Calculated properties

rev-vdW-DF2 gives solid Zn2(C6H19N4Si)2(hmds)2 (C6H19N4Si has SMILES CN(C)[Si]([NH-])(N(C)C)N(C)C) (molecular crystal, space group P21/c, 2 formula units per primitive cell) a mean Zn-N bond length of 2.028 Å, a shortest intermolecular C-H contact of 2.68 Å, a shortest intermolecular H-H contact of 2.26 Å and a shortest intermolecular Si-H contact of 3.29 Å.